Computed values

reactant complex (RC) for Al(CH$_{3}$)$_{3}$ + Si(OCH$_{3}$)(OSiH$_{3}$)$_{3}$ → Al(CH$_{3}$O)(CH$_{3}$)$_{2}$ + Si(CH$_{3}$)(OSiH$_{3}$)$_{3}$ in the gas phase, singlet; second reactant: a molecular model of a methoxy group; surface modeled: silica / ωB97M-V//ωB97X-D3(BJ) (remark: not checked against measurements) / relative enthalpy at 298 K (vs. separated reactants) -79.4 kJ mol⁻¹
TiSi2 (Cmcm), Cl on Si's site, the 4c Si site whose nearest neighbor is Si at 2.38 Å / LAK + defect scattering theory (remark: not checked against measurements) / Tr(Δρ$_{0}$)/(3c) (c → 0) 19.5 μΩ cm per at.%
isolated Ni⁰–Kr⁰ atom pair, energy: CM frame, scattering: classical, potential: repulsive part, state: lowest found / scalar-relativistic ωB97M-V (remark: not checked against measurements) / diffusion cross section at 100 eV 3.69 Å² / diffusion cross section at 300 eV 2.35 Å² / diffusion cross section at 1000 eV 1.33 Å² / diffusion cross section at 3000 eV 0.678 Å²
ZrN (Fm-3m), Sn on N's site / optB86b-vdW on r2SCAN geometries (remark: not checked against measurements) / solution energy of Sn relative to bulk Sn and N$_{2}$ 10.06 eV
methylated amorphous SiO$_{2}$ as a model for SiOCH, with 2.8 Si–CH$_{3}$ nm⁻² and 1.4 OH nm⁻², reaction [C7H5O2]* + Ru(EtCp)2 → EtCp* + [C7H5O2]Ru(EtCp) (Ru(EtCp)2 = bis(ethylcyclopentadienyl)ruthenium) at a full inhibitor layer of benzoic acid (bound by PhCOOH + OH* → C7H5O2* + H2O; 0.7 per nm²), 1.45 nm² supercell, gas pressure 10 Pa / transition-state theory on optB88-vdW//r2SCAN+rVV10 (remark: not checked against measurements; a higher saddle may lie on the way; from a constrained structure, not a true saddle; one patch of a glass that a learned potential made; the slab may have a lower form; with estimated vibrations) / log10[k(250 °C)/s⁻¹] for the adsorbed precursor state reacting -24.6
CH$_{3}$NH(ads) on Al$_{3}$Sc(111) with Al/Sc termination / rev-vdW-DF2 / shortest adsorbate-to-substrate N–Al bond distance 1.97 Å / shortest adsorbate-to-substrate N–Sc bond distance 2.25 Å / C–H bond length in the adsorbate 1.10 Å / C–N bond length in the adsorbate 1.48 Å / N–H bond length in the adsorbate 1.03 Å
the reaction [RuF5]2(g) + 11/2 SiH4(g) → Ru2Si3(s) + 5/2 SiF4(g) + 11 H2(g) / ωB97M-V with measured sublimation enthalpies and rev-vdW-DF2's formation energy of the solid (remark: this method missed its lab check) / reaction enthalpy ΔH at T = 298 K -26.57 eV
O vacancy occupied by two H in amorphous In-Zn oxide with In:Zn = 1:1, averaged over sites / HISS (remark: a learned potential made the glass; not checked against measurements) / energy change per H on filling the vacancy from H$_{2}$ gas (negative if energy is released), charge state 0 when empty and 0 when filled, E$_{F}$ = E$_{C}$ 0.16 eV / energy change per H on filling the vacancy from H$_{2}$ gas (negative if energy is released), charge state +2 when empty and 0 when filled, E$_{F}$ = E$_{C}$ 0.17 eV
amorphous indium gallium oxide with an atomic In:Ga ratio of 1:5, O atom (bonded to 3 Ga; 3.00 Å from the defect) at an O vacancy holding one H (charge +1; as H on metal; the missing O was bonded to 3 Ga; nearest metals Ga at 2.0 Å, Ga at 2.2 Å, Ga at 2.7 Å, Ga at 3.0 Å and Ga at 3.3 Å) / DFT (r2SCAN) (remark: not checked against measurements; a learned potential made the glass; includes a lasting rearrangement of the glass; without the cell's charged background, about 0.2 eV higher per unit of positive charge; with the core hole its sign may differ) / initial-state O 1s binding energy relative to the average for oxygen in the defect-free film 0.45 eV / initial-state oxygen 1s core-electron binding energy minus that of the same atom without the defect 0.58 eV
elemental ruthenium (Ru) (P6$_{3}$/mmc, No. 194), Zr substituting for Ru at the I1 intrinsic stacking fault on (0001) / PBEsol on r2SCAN geometries (remark: not checked against measurements) / segregation energy at the site closest to the fault plane (negative = bound) -0.375 eV
the gas-phase dissociative electron attachment e⁻ + SnH(OH)3 → Sn(OH)3⁻ + H / ωB97M-V//ωB97X-D3(BJ) (remark: not checked against measurements) / thermochemical threshold at 0 K 0.04 eV
bare α-Al$_{2}$O$_{3}$(0001) slab, etch step (*Br)2(*O)3AlBr → the surface without it + AlBr3(g) (AlBr3 leaving; once the site has reacted with 3 HBr), periodic slab with a lateral area of 1.37 nm² / HSE06-D3(BJ)//r2SCAN+rVV10 (remark: not checked against measurements; the products lie above the transition state; the saddle covers only part of the step) / reaction barrier height 2.41 eV
dissociative (e,2e) reaction of gas-phase SeF leading to F⁺ and atomic Se / CCSD(T)//ωB97X-D3(BJ) (remark: not checked against measurements) / thermochemical threshold at 0 K 20.68 eV
RuO$_{3}$(OH)* + H* -> RuO$_{3}$* + H$_{2}$O* step on the Al-terminated RuAl(100) slab / harmonic transition-state theory on RPBE//rev-vdW-DF2 (remark: a much lower path may exist; probably too high; only an estimate, as no saddle converged) / log10 of the forward rate coefficient in s⁻¹ per surface site at 200 °C, for unit coverages of the reactants -10.0 / log10 of the forward rate coefficient in s⁻¹ per surface site at 300 °C, for unit coverages of the reactants -5.7 / log10 of the forward rate coefficient in s⁻¹ per surface site at 400 °C, for unit coverages of the reactants -2.6 / log10 of the backward rate constant in site⁻¹ s⁻¹ at 300 °C and unit coverages 3.3
gaseous In(CF3)2, name: bis(trifluoromethyl)indium / binary-encounter-Bethe (BEB) theory on Hartree-Fock orbitals with an ωB97M-V threshold (remark: not checked against measurements) / peak value of the total electron ionisation cross-section Q$_{ion}$ 11.9 Å² / electron ionization (EI) cross-section peak energy 118 eV
a-Si$_{3}$N$_{4}$ with 4.3 NH$_{2}$/nm² and 4.3 NH/nm², reaction C3H7Cl2Si* + H2 → C3H8Cl2Si + H* at a full inhibitor layer of trichloro(propyl)silane (bound by Si(nPr)Cl3 + H* → SiC3H7Cl2* + HCl; 2.6 per nm²), 1.16 nm² supercell, gas pressure 10 Pa / transition-state theory on HSE06-D3(BJ)//r2SCAN+rVV10 (remark: r2SCAN+rVV10 missed its lab check on layers' densities and losses; a higher saddle may lie on the way; its edge-sharing tetrahedra may be unusually reactive; one patch of a glass that a learned potential made; the slab has a lower form) / Arrhenius activation energy at 250 °C, relative to the adsorbed state 2.00 eV / log10[k(250 °C)/s⁻¹] for the adsorbed precursor state reacting -9.3 / log10 of the back-reaction rate constant in s⁻¹ at 250 °C -0.4 / decadic logarithm of the reaction probability per incident molecule at 250 °C -22.2